DFT results

Hf$_7$N [R-3]; r²SCAN; G-modulus: 51 GPa; E: 135 GPa
NbOBr$_2$Cl [P-42$_1$m]; evGW0; calculated energy band gap: 4.19 eV
Gd$_2$Al$_3$ [Fdd2], (331) facet; r²SCAN (remark: on the second side of (331), next to Gd); r2SCAN activation energy for dissociation of adsorbed H$_2$O: 0.12 eV; r2SCAN TS energy for H$_2$O dissociation relative to the gas-phase molecule and clean surface: -0.814 eV
PrMoO$_4$ [C2/c]; HSE (remark: 4f levels left out); calculated smallest valence-to-conduction band separation at the same k-point: 1.36 eV
SnIrS [P2$_1$/c]; HSE; calculated smallest valence-to-conduction band separation at the same k-point: 1.46 eV; calculated E$_g$^SOC: 0.92 eV
La$_3$MgAlS$_7$ [P6$_3$], (10-10) facet; r²SCAN; surface energy σ: 0.82 J m-2
ordered In$_{1.75}$Ga$_{0.25}$O$_3$ [C2/c], (011) facet; r²SCAN; surface energy σ: 1.00 J m-2
Nb$_2$WB$_2$ [P4/mbm], (111) facet; r²SCAN; surface energy σ: 3.54 J m-2
LaTaSi$_3$ [P6$_3$/mmc]; r²SCAN; total magnetic moment per atom: 0.00 μ_B/atom
Mg2CdS3 [Cmc21], (310) surface; r²SCAN; surface energy σ: 0.56 J m-2
Ti$_8$C$_3$N$_2$ [R-3m], (01-12) facet; r²SCAN (remark: on the Ti2C side of (01−12), nearest to Ti); r2SCAN activation energy for dissociation of adsorbed H$_2$O: 0.03 eV; r2SCAN TS energy for H$_2$O dissociation relative to the gas-phase molecule and clean surface: -0.901 eV
Y2Ir2Al [Immm]; GGA-PBEsol; heat of formation: -0.89 eV/atom